Computed values

crystal & space group & system & functional & static frequency of the lowest optical mode at Γ at 300 K by SCPH in a learned potential [cm⁻¹] \\
\hline
NdCoSi3 & I4mm & temperature: 300 & PET-OMat, anharmonic (SCPH), static frequency at 300 K, on a structure that the potential relaxed and DFT didn't & 132 \\
NaCuGe & I4/mmm & temperature: 300 & PET-OMAD, anharmonic (SCPH), static frequency at 300 K, on a structure that the potential relaxed and DFT didn't & 73 \\
Sc3IrAg2 & P-3m1 & temperature: 300 & PET-MAD, anharmonic (SCPH), static frequency at 300 K, on a structure that the potential relaxed and DFT didn't & 73 \\
HfZr2C2 & C2/m & temperature: 300 & PET-OMAD, anharmonic (SCPH), static frequency at 300 K, on a structure that the potential relaxed and DFT didn't & 127 \\